- Cl4 K1 Rb1 Sn1 [I4mm, #107]: r²SCAN+rVV10 formation enthalpy -1.77 eV/atom
- Na3PtPu3S8 [R-3m]: DFT (r2SCAN) m$_{h}$* (ab plane) 42 m0